First-principles data

| Crystal | Symmetry | Method | Remark | Highest-frequency Γ mode without LO–TO splitting [cm^-1] |
|---|---|---|---|---|
| V4C3N | Pm-3m | PET-OMat-S (machine-learned potential) | without LO-TO splitting | 655 |
| W2MoS9 | Cmmm | PET-MAD-S 1.6 (machine-learned potential) | without LO-TO splitting | 449 |